DFT results

Task: estimate the r2SCAN result for SrYRh4 (space group F-43m).
Answer: rms Fermi velocity 0.47 ×10⁶ m/s, ω_log 14 meV, root-mean-square phonon energy ħω_2 weighted by electron–phonon coupling 16 meV, product λ⟨ω²⟩ of electron-phonon coupling strength and mean-square phonon energy 100 meV², energy below which phonons contribute 50% of the EPC constant λ 14 meV and high-energy cut-off of the phonon spectrum 30 meV

Task: estimate the PBEsol with spin–orbit coupling result for Li2AgPb (space group F-43m).
Answer: rms Fermi velocity 0.91 ×10⁶ m/s, ω_log 8.2 meV, root-mean-square phonon energy ħω_2 weighted by electron–phonon coupling 17 meV, product λ⟨ω²⟩ of electron-phonon coupling strength and mean-square phonon energy 140 meV², energy below which phonons contribute 50% of the EPC constant λ 5.9 meV and high-energy cut-off of the phonon spectrum 41 meV

Q: What does PBEsol give for Hf5Te4 (space group I4/m)?
A: The rms Fermi velocity is 0.33 ×10⁶ m/s, the ω_log is 10 meV, the root-mean-square phonon energy ħω_2 weighted by electron–phonon coupling is 13 meV, the product λ⟨ω²⟩ of electron-phonon coupling strength and mean-square phonon energy is 68 meV², the energy below which phonons contribute 50% of the EPC constant λ is 11 meV and the high-energy cut-off of the phonon spectrum is 24 meV.

Task: estimate the PBEsol with spin–orbit coupling result for SrPdSn3 (space group I4mm, #107).
Answer: rms Fermi velocity 0.75 ×10⁶ m/s, ω_log 9.2 meV, root-mean-square phonon energy ħω_2 weighted by electron–phonon coupling 12 meV, product λ⟨ω²⟩ of electron-phonon coupling strength and mean-square phonon energy 55 meV², energy below which phonons contribute 50% of the EPC constant λ 9.4 meV and high-energy cut-off of the phonon spectrum 25 meV

Q: What does PBEsol with spin–orbit coupling give for hP12-WB2 (space group P63/mmc)?
A: The rms Fermi velocity is 0.64 ×10⁶ m/s, the ω_log is 30 meV, the root-mean-square phonon energy ħω_2 weighted by electron–phonon coupling is 47 meV, the product λ⟨ω²⟩ of electron-phonon coupling strength and mean-square phonon energy is 800 meV², the energy below which phonons contribute 50% of the EPC constant λ is 21 meV and the high-energy cut-off of the phonon spectrum is 120 meV.

Task: estimate the r2SCAN result for beta′-AgZn.
Answer: rms Fermi velocity 1.54 ×10⁶ m/s, ω_log 9.1 meV, root-mean-square phonon energy ħω_2 weighted by electron–phonon coupling 12 meV, product λ⟨ω²⟩ of electron-phonon coupling strength and mean-square phonon energy 58 meV², energy below which phonons contribute 50% of the EPC constant λ 8.9 meV and high-energy cut-off of the phonon spectrum 23 meV

Q: What does r2SCAN give for Zr4CuP (space group P4/mcc, #124)?
A: The rms Fermi velocity is 0.32 ×10⁶ m/s, the ω_log is 16 meV, the root-mean-square phonon energy ħω_2 weighted by electron–phonon coupling is 18 meV, the product λ⟨ω²⟩ of electron-phonon coupling strength and mean-square phonon energy is 150 meV², the energy below which phonons contribute 50% of the EPC constant λ is 17 meV and the high-energy cut-off of the phonon spectrum is 39 meV.

Q: What does r2SCAN give for ordered BaMg2.5Zn2.5 (space group Pmmm, #47)?
A: The rms Fermi velocity is 0.60 ×10⁶ m/s, the ω_log is 11 meV, the root-mean-square phonon energy ħω_2 weighted by electron–phonon coupling is 15 meV, the product λ⟨ω²⟩ of electron-phonon coupling strength and mean-square phonon energy is 110 meV², the energy below which phonons contribute 50% of the EPC constant λ is 10 meV and the high-energy cut-off of the phonon spectrum is 34 meV.

Q: What does r2SCAN give for BaCuSn2 (space group Cmcm, #63)?
A: The rms Fermi velocity is 0.66 ×10⁶ m/s, the ω_log is 9.1 meV, the root-mean-square phonon energy ħω_2 weighted by electron–phonon coupling is 11 meV, the product λ⟨ω²⟩ of electron-phonon coupling strength and mean-square phonon energy is 54 meV², the energy below which phonons contribute 50% of the EPC constant λ is 9.0 meV and the high-energy cut-off of the phonon spectrum is 22 meV.

Task: estimate the r2SCAN result for LaMgPt4 (space group F-43m, #216).
Answer: rms Fermi velocity 0.59 ×10⁶ m/s, ω_log 6.1 meV, root-mean-square phonon energy ħω_2 weighted by electron–phonon coupling 8.6 meV, product λ⟨ω²⟩ of electron-phonon coupling strength and mean-square phonon energy 39 meV², energy below which phonons contribute 50% of the EPC constant λ 5.5 meV and high-energy cut-off of the phonon spectrum 28 meV

Task: estimate the PBEsol with spin–orbit coupling result for Zr5Sn3N (space group P63/mcm, #193).
Answer: rms Fermi velocity 0.29 ×10⁶ m/s, ω_log 17 meV, root-mean-square phonon energy ħω_2 weighted by electron–phonon coupling 22 meV, product λ⟨ω²⟩ of electron-phonon coupling strength and mean-square phonon energy 170 meV², energy below which phonons contribute 50% of the EPC constant λ 15 meV and high-energy cut-off of the phonon spectrum 65 meV

Task: estimate the PBEsol with spin–orbit coupling result for LaAu3In4 (space group P4/mmm).
Answer: rms Fermi velocity 0.72 ×10⁶ m/s, ω_log 7.0 meV, root-mean-square phonon energy ħω_2 weighted by electron–phonon coupling 9.4 meV, product λ⟨ω²⟩ of electron-phonon coupling strength and mean-square phonon energy 43 meV², energy below which phonons contribute 50% of the EPC constant λ 7.2 meV and high-energy cut-off of the phonon spectrum 22 meV